Calculated properties

When Sc$_{2}$CF$_{2}$ (space group R$\bar{3}$m) (applied [11$\bar{2}$0]–[0001] shear of +0.75%) is calculated with r2SCAN+D3(BJ) (remark: doubtful), the hole eff. mass (directional harmonic avg.) is 1.071 m₀. When XeC$_{2}$O$_{4}$F$_{2}$ (space group C2/m) ((100) biaxial strain, ε = -1.5%) is calculated with HSE06+D3(BJ) (remark: doubtful), the hole eff. mass (directional harmonic avg.) is 6.147 m₀. We ran PBEsol+D3(BJ) on C$_{4}$Se$_{6}$ (space group P2$_{1}$/c) and found that its hole eff. mass (directional harmonic avg.) is 1.373 m₀. When ordered Zr$_{0.5}$Ti$_{0.5}$O$_{2}$ (space group I4$_{1}$md) (under an applied pressure of 3 GPa) is calculated with LDA+U, the hole eff. mass (directional harmonic avg.) is 2.004 m₀. We ran vdW-DF on CrInO4 (space group P-3m1) (remark: doubtful) and found that its hole eff. mass (directional harmonic avg.) is 4.088 m₀. We ran r2SCAN+D3(BJ) on RbCl$_{2}$ (space group I4/mmm) (+3% biaxial strain in (110), no Poisson relaxation) and found that its hole eff. mass (directional harmonic avg.) is 1.260 m₀, its energy difference ΔE with respect to the unstrained lattice is 5.039 meV/atom and its average in-plane stress (σ$_{xx}$ + σ$_{yy}$)/2 (tensile > 0) is 0.728 GPa. When Zn$_{2}$CdSe$_{3}$ (space group Cmc2$_{1}$) is calculated with PBEsol, the hole eff. mass (directional harmonic avg.) is 0.225 m₀. We ran PBEsol on Pb2Zn2STe3 (space group R3m) and found that its hole eff. mass (directional harmonic avg.) is 0.348 m₀.